DFT results

crystal, case, theory, remark, BE(Hf 4f7/2) relative to E_vac of the surface prior to adsorption (single-line experimental calibration) [eV]
fluorinated (001) surface of monoclinic HfO₂ with a bridging F coverage of 7.6 nm⁻², "surface Hf atom (bonded to 5 O and 2 F, and to O of the adsorbate; 1.4 Å below the adsorbate-free surface's top heavy atom) beside reacted hexafluoroacetylacetone (enol) (split into C5HF6O2 (on Hf) and H (on O)), coverage 0.95 per nm²", r2SCAN ΔSCF on r2SCAN+rVV10 geometries, "its lab check passed, but had no case like this; one of several forms of this termination; the surface is metastable, as it has a lower form; its calibration, in a metal, may not carry over; other products may be lower; less sure for a transition metal in a compound", 23.35